Computed values

Au2 Ta1 W5 (P$\bar{4}$m2) by r2SCAN (remark: doubtful) => mixing energy relative to W$_{3}$Au and Ta$_{3}$Au in the Pm$\bar{3}$n structure -7.058 meV/atom